DFT results

Calculations on YGaO3 in C2/c with DFT-r2SCAN yield a volume of 13.3 Å³/atom.